Calculations on C$_{12}$H$_{20}$O$_{2}$ (#4) with HSE06 yield a calculated band-gap energy of 5.78 eV.
Calculations on Ba$_{4}$AgGaS$_{6}$ (#14) with r2SCAN+rVV10 yield an EFG tensor eigenvalue V$_{zz}$ for Ag of -5.98 ×10²¹ V/m², an electric field gradient asymmetry η at the silver nucleus of 0.46, an EFG tensor eigenvalue V$_{zz}$ for Ga of -0.74 ×10²¹ V/m², an electric field gradient asymmetry η at the gallium nucleus of 0.77, an absolute value of eQV_zz/h at the gallium nucleus of 3.06 MHz and a highest nuclear quadrupole resonance frequency of gallium of 1.68 MHz.
Calculations on RbCu$_{2}$MoBr$_{8}$ (#2) with r2SCAN+U+rVV10 shifted to the HSE06 gap yield an index of refraction at 18° to the b-axis for a wavelength of 589 nm of 1.77, a RI at 589 nm (vibration direction 18° from a) of 1.95 and a principal refractive index at 589 nm (axis inclined 40° to c) of 2.43.
Calculations on AlTiN$_{2}$ (#123) with r2SCAN (remark: metallic, and in good metals electrons carry most of the heat) yield an electronic heat conductivity λ$_{e}$ at 300 K by the Wiedemann–Franz–Lorenz law of 55 W/m-K, a ratio of bulk to shear moduli (K/G) of 1.38, a longitudinal wave velocity of 10.8 km/s, a transverse sound velocity of 6.54 km/s, a Debye sound velocity v$_{D}$ of 7.23 km/s, a Debye temperature of 1034 K and a minimum lattice contribution to the thermal conductivity of 3.1 W/m-K.